Calculations on Zn on Al's site next to Zr on Al's site in wurtzite AlN (space group P63mc) (charge -1, spin 1/2, about Cs symmetry, nucleus: Al with 4 N at 1.82 to 1.90 Å, 3.14 Å from the atom with the most spin, mean of 2 alike) with DD-PBE0 on HSE06 geometries (remark: the isotropic part lacks core polarization) yield a ²⁷Al isotropic hyperfine coupling constant of 4.01 MHz and a ²⁷Al dipolar hyperfine coupling b (A∥ = a_iso + 2b) of 0.94 MHz.